| Formula | Space group | System | Functional | Remark | E_vac − E_CBM [eV] |
|---|---|---|---|---|---|
| Sr4BiTe2Br | I4/mmm | (100) surface, 9.9 Å film | HISS+SOC | - | 2.09 |
| monoclinic CsSnFBr₂ | #11 | (0 1 0) face, d_slab = 13.1 Å | r2SCAN | doubtful: the cells may differ in a second way, such as a distortion that only some of them made, so their differences needn't come from the stated change | 2.21 |
| tetragonal FrK₂CrO₄ | #121 | (1 0 0) face, d_slab = 12.7 Å | HSE06 | - | 2.22 |
| rhombohedral Cu₂MoCl₆ | #146 | free-standing 2D crystal, 2 monolayers | HSE06+D3(BJ) | doubtful | 6.10 |
| cubic CdHfF₆ | #225 | (0 0 1) face, d_slab = 12.6 Å | r2SCAN | - | 3.95 |
| monoclinic In₄Se₃S | #6 | free-standing 2D crystal, 1-layer-thick film | SCAN+rVV10 | doubtful | 4.31 |
| trigonal LaZrSbO₆ | #149 | (112̄0) face, d_slab = 10.8 Å | r2SCAN+D3(BJ)-ATM | - | 3.60 |
| rhombohedral Mg₃N₂ (magnesium nitride) | #167 | (112̄0) face, d_slab = 5.4 Å | PBEsol | - | 2.70 |
| orthorhombic HgZnS₂ | #26 | (0 1 0) face, d_slab = 6.9 Å | r2SCAN+D3(BJ)-ATM | - | 4.23 |
| Rb2HOCl | P21/m | (010) surface, 8.8 Å film | LDA | - | 1.46 |
| monoclinic InGa₄AlSb₆ | #8 | (0 1 0) face, d_slab = 13.1 Å | HISS+SOC | - | 3.80 |
| BaMg2As2 | I4/mmm | (100) surface, 12.9 Å film | PBEsol | - | 3.37 |
| trigonal HgZnSeTe | #156 | (112̄0) face, d_slab = 10.7 Å | MS1 | - | 4.27 |
| rhombohedral ScGaN₂ | #166 | (101̄0) face, d_slab = 5.4 Å | rVV10 | - | 2.92 |
| orthorhombic YbBr₂ (ytterbium(II) bromide) | #58 | (1 1 0) face, d_slab = 9.3 Å | PBEsol | 4f levels left out | 3.03 |
| monoclinic Sb₂SSeI₂ | #6 | free-standing 2D crystal, 2 monolayers | r2SCAN+D3(BJ) | doubtful | 4.25 |